{"formula": "C_N in the TiN(001)–m-HfO2(010)–TiN(001) capacitor stack with 7.5 surplus O per nm²", "case": "in the electrode's outer plane at interface 1, at a site bonded to 5 Ti, 9.4×10¹³ per cm²", "xc": "HSE06 hybrid DFT", "remark": "one site in one model; only its sign was checked against measurements", "electron barrier shift (positive for an increase in effective work function) [eV]": 0.07}
{"formula": "Cl on O's site in a stack of amorphous Ta2O5 between TiN(001) electrodes with 5.2 more O per nm²", "case": "2.2 Å from the electrode's outer plane at interface 1, at a site bonded to 1 Ta + 1 Ti, 8.6×10¹³ per cm²", "xc": "HSE06 hybrid DFT", "remark": "one site in one model; only its sign was checked against measurements", "electron barrier shift (positive for an increase in effective work function) [eV]": -0.08}
{"formula": "Ti in place of Hf in a stack of (010) monoclinic HfO2 between (110) Mo electrodes", "case": "2.6 Å from the electrode's outer plane at interface 1, at a site bonded to 1 Mo + 5 O, 9.4×10¹³ per cm²", "xc": "DFT (PBEsol)", "remark": "one site in one model; only its sign was checked against measurements", "electron barrier shift (positive for an increase in effective work function) [eV]": 0.07}